Calculated properties

When trigonal WNbCr$_{2}$N$_{4}$ (P3m1) is calculated with v2-sregTM, the density of states within about 0.2 eV of the Fermi level is 0.394 states/eV per atom.